Calculated properties

crystal; space group; case; functional; remark; average electron effective mass [m₀]
C10H24P2O4; C2/m; at 2 GPa; r²SCAN+D3(BJ); doubtful: the k-points may have missed a band edge, or a crossing of bands; 2.71
ilmenite-type zinc metasilicate; R-3; uniaxial strain ∥ [0001]: +1.2%; HSE06; -; 0.36
C12H16Cl4N2O6Pt; P-1; -; HISS; -; 2.15
NaBeSb; P4/nmm; -; r2SCAN; doubtful: two programs disagree under PBEsol; 0.32
Mg3Y2O6; R3m; -; r2SCAN; doubtful; 0.69
C6H4ClNO2; P-1; pressure: 1.5 GPa; r²SCAN+D3(BJ); -; 1.27
ordered KZn1.5Cd2.5PAs2; Fmm2; -; r2SCAN; -; 0.26
chalcopyrite ZnGeP2; I-42d; -; GAM; doubtful; 0.27
ordered In0.5Ga0.5S0.25Se0.75; Pm; under biaxial strain of -3.6% in the (001) plane, other dimensions fixed; rev-vdW-DF2; -; 0.15
CI2Se4; Pna2_1; pressure: 2 GPa; HISS; -; 0.39
MgAg2ZrSe4; I-4; +1.2% biaxial strain parallel to (001); M06-SX; -; 0.66
ordered MoOI0.5Cl3.5; P1; -; r²SCAN+rVV10; -; 1.44
CdTiN2; P3m1; -; PBEsol; -; 0.28
ordered Hf0.5Ti0.5S1.5Se0.5; Cm; -; MS-PBEl; doubtful; 0.56
ordered W0.25Mo0.75Se2; P-6m2; -; MGGAC; -; 0.61
Zn2HgS2Te; I-4m2; pressure: 1.5 GPa; AM05; -; 0.08